Calculated properties

| crystal | symmetry | system | theory | remark | result |
|---|---|---|---|---|---|
| Ir4CuAl3 | Fmmm | - | PET-OMAD-S (machine-learned potential) | - | mean atomic volume 13.2 A^3/atom |
| Co3Ag2Cu3 | Cm | neutral missing cobalt atom (next to 2 Ag, 4 Co and 6 Cu), 24-atom cell | HSE12 | - | D(E) averaged from about 0.4 eV below to about 0.4 eV above E_F 0.232 states/eV per atom |
| ordered Cd0.25Zn0.75S0.5Te0.5(11-20) surface | P3m1 | 10.3 Å film | MGGAC | - | ionization potential (IP) 5.94 eV |
| Ba2Cu3O5(010) surface | Immm | 3.9 Å film | r2SCAN+rVV10 | - | surface energy σ 0.87 J m⁻² |
| HfZr2Rh3(010) surface | Immm | 8.7 Å film | LDA | - | D(E) averaged from about 0.2 eV below to about 0.2 eV above E_F 0.815 states/eV per atom |
| TeSeF | P-1 | - | SevenNet-0+D3(BJ) (machine-learned potential) | doubtful: it relaxed to a cell whose proportions differ from the given one's by over 8% | mean atomic volume 21.3 A^3/atom |
| ScIn3S6 | P21/m | Y substituting for Sc, 1 in 4 | PBEsol | - | calculated largest energy gap near the Fermi level 1.160 eV; calculated E_LUMO − E_HOMO 1.160 eV |
| MgCo4Ga3 | R-3m | - | PBEsol | without LO-TO splitting | highest phonon wavenumber at q = 0 (without LO–TO splitting) 362 cm⁻¹ |
| SrRuSb2(100) surface | P4/nmm | 4.4 Å film | HSE06 | - | calculated band gap 0.68 eV |
| LaRh2Zn3 | P6/mmm | - | vdW-DF2 | - | D(E) averaged from about 0.4 eV below to about 0.4 eV above E_F 0.500 states/eV per atom |
| Ni3Cu | Imm2 | (100) surface, 6.1 Å film | PBEsol | - | ⟨d_NN⟩ 2.375 angstrom; height difference between the highest and lowest nuclei in the film 4.900 angstrom; shortest interatomic contact 2.334 angstrom |
| ordered In0.2Ga0.8P0.4As0.6 | I-4m2 | - | PBEsol | - | lowest optical-branch frequency at the BZ center (negative for an imaginary mode) 57.10 cm⁻¹ |
| MgCu2SnTe4 | I-42m | - | M06-SX | doubtful | calculated largest energy gap near the Fermi level 1.152 eV |
| La2ZnVO6(11-20) surface | R-3 | 5.6 Å film | HSE06 | - | surface energy σ 0.73 J m⁻² |
| YPt2In(010) surface | P2_1/m | 8.7 Å film | PBEsol | - | WF 4.24 eV |
| Y2Sb(100) surface | I4/mmm | 4.4 Å film | HISS+SOC | - | WF 3.37 eV |